DFT results

We ran GW (G₀W₀@r2SCAN) on Cd₃STe₂ in Imm2 and found that its calculated band-gap energy is 1.52 eV.
We ran HSE06 hybrid DFT on CrMo₈ in I4/mmm (biaxially strained by -1% in the (001) plane) and found that its calculated band-gap energy is 0.00 eV.